{"formula": "NF3 adsorbed on the clean Pd(111) surface", "case": "associative (non-dissociative) adsorption at 0.95 nm⁻²", "xc": "r²SCAN+rVV10", "remark": "at best metastable, as a reacted form is lower in r2SCAN+rVV10", "shortest bond from adsorbate N to surface Pd [Å]": 2.24, "largest change in F–N bond distance upon adsorption [Å]": 0.004}